- CH$_3$CH(CH$_3$)NH$_2$ on Al-terminated NiAl(100): r2SCAN+rVV10//rev-vdW-DF2 (remark: the same calculation in rev-vdW-DF2 missed its lab check) chemisorption or physisorption energy (negative if bound) -1.62 eV, ΔE$_{form}$ with CH$_4$, NH$_3$ and H$_2$ gases as the energy reference 0.72 eV